When an O atom (bonded to 1 In, 1 Ga and 1 Zn; 3.76 Å from the defect) at an O vacancy (charge +2; the missing O was bonded to 1 Ga and 3 Zn; nearest metals Zn at 2.1 Å, Zn at 2.1 Å, Ga at 2.1 Å, Zn at 2.3 Å and Ga at 3.1 Å) in amorphous InGaZnO4 is calculated with LAK on r²SCAN geometries (remark: such values missed their lab check; a learned potential made the glass), the ¹⁷O quadrupole coupling C_Q (eQV_zz/h) is -3.71 MHz.
When an O atom (bonded to 1 In and 2 Ga; 3.26 Å from the defect) at an O vacancy (charge +2; the missing O was bonded to 1 Ga and 2 Zn; nearest metals Zn at 2.0 Å, Ga at 2.1 Å, Zn at 2.3 Å, In at 3.5 Å and Ga at 3.6 Å) in amorphous indium gallium zinc oxide with an atomic ratio of In:Ga:Zn = 4:2:3 is calculated with r2SCAN (remark: such values missed their lab check; a learned potential made the glass), the ¹⁷O quadrupole coupling C_Q (eQV_zz/h) is 4.28 MHz and the asymmetry parameter η of the electric field gradient tensor is 0.15.